Formula, Space group, Functional, Magnetic moment [μB per atom]
TlLi2CsBr4, P-4m2, r²SCAN, 0.00